| Crystal | Space group | System | Theory | Remark | Result |
|---|---|---|---|---|---|
| O$_2$ molecule at an interstitial site in amorphous InGaZnO with an In:Ga:Zn ratio of 1:2:1 | - | site by a void, relaxed structure for q = 0: triplet O$_2$, zero metal coordination on each O | HSE06 (relaxed in HSE06) | a learned potential made the glass; not checked against measurements, and a related check on crystals missed; one site in one model | (0/−) CTL below the CBM 0.79 eV |
| gaseous WHCl3 | - | name: trichlorohydridotungsten | r2SCAN-D4//ωB97X-D3(BJ) | not checked against measurements | vertical IP 8.28 eV; first adiabatic ionization energy 8.09 eV; vertical electron affinity 1.29 eV; adiabatic electron affinity E$_{ea}$ 1.73 eV; VDE of the anion 2.39 eV |
| amorphous In-Ga-Zn oxide (In:Ga:Zn = 3:1:2) | - | O atom (bonded to 1 In, 1 Ga and 1 Zn at 1.87 to 2.16 Å), defect-free, quenched sample 6 | LAK on r2SCAN geometries | such values missed their lab check; a learned potential made the glass | nuclear quadrupole coupling constant C_Q of ¹⁷O 2.75 MHz |
| monoclinic HfO2 | P21/c | Se on O's site, in its lowest form at each charge | HSE06 | the supercell may bias an open shell's anisotropy; not checked against measurements | change in charged-state formation energy at E$_F$ = VBM, q = -1, hydrostatic ΔV/V = -1.5% 179 meV; change in charged-state formation energy at E$_F$ = VBM, q = -1, hydrostatic ΔV/V = +1.5% -185 meV; formation enthalpy change of the defect in charge state -1 with -2% equibiaxial strain in the (001) plane, Fermi energy at the valence-band edge 824 meV; formation enthalpy change of the defect in charge state -1 with +2% equibiaxial strain in the (001) plane, Fermi energy at the valence-band edge -728 meV; ΔE^f (q = -1, E$_F$ = E$_v$, σ ∥ [100], ε = -1%) 83 meV; ΔE^f (q = -1, E$_F$ = E$_v$, σ ∥ [100], ε = +1%) -91 meV |
| methylated amorphous SiO2 (a model of SiOCH), with 2.8 Si-CH3 and 1.4 OH per nm² | - | reaction Ru(chd)(CO)3 → Ru(chd)(CO)2* + CO (Ru(chd)(CO)3 = tricarbonyl(1,3-cyclohexadiene)ruthenium) at a full inhibitor layer of bis(dimethylamino)dimethylsilane (bound by SiMe2(NMe2)2 + H* → SiC4H12N* + C2H7N; 0.7 per nm²), 1.45 nm² cell | HSE06-D3(BJ)//r2SCAN+rVV10 | not checked against measurements; a spectator ligand has slipped on or left its metal; from a constrained structure, not a true saddle; one patch of a glass that a learned potential made; the constraint may raise the top; the slab may have a lower form; the true top may be higher | ΔE‡ relative to the separated reactants 1.59 eV; transition-state energy relative to the adsorbed state 2.29 eV; ΔE$_{TS}$, inhibited minus uninhibited surface, each at its best site 0.67 eV |
| a-MoO$_3$ surface (4.1 OH nm⁻²) representing the native oxide of molybdenum | - | reaction O-H* + SiMe3(NMe2) → O-SiMe3* + HNMe2 (SiMe3(NMe2) = (dimethylamino)trimethylsilane), in-plane cell area 1.46 nm² | optB88-vdW//r2SCAN+rVV10 | r2SCAN+rVV10 missed its lab check on barriers; a lower, reacted state exists; an electron probably moves on adsorption; from a constrained structure, not a true saddle; one patch of a glass that a learned potential made; the adsorbed molecule is an ion | transition-state energy relative to the adsorbed state 0.40 eV |
| Mg-substituted Pbca HfO$_2$ (antipolar orthorhombic), Mg/(all cations) = 3.12%, compensating O vacancy site fraction = 1.56% | - | on a (001) polar-phase template at +3% epitaxial strain, in its own energetically favored orientation, one Hf$_{31}$MgO$_{63}$ quasirandom configuration | r2SCAN+rVV10 | not checked against measurements | ΔE relative to the polar Pca2_1 film -32.3 meV per formula unit |
| molybdenum | #229 | pair of substitutional aluminum (replacing molybdenum) and interstitial nitrogen atoms, 108-site cell, d$_{pair}$ = 1.83 Å, 4 host neighbors in common, CN(N–Mo) = 5 | r2SCAN | not checked against measurements; the interaction reaches far, so further shells and periodic images may matter | E$_b$ (positive if bound) 0.723 eV |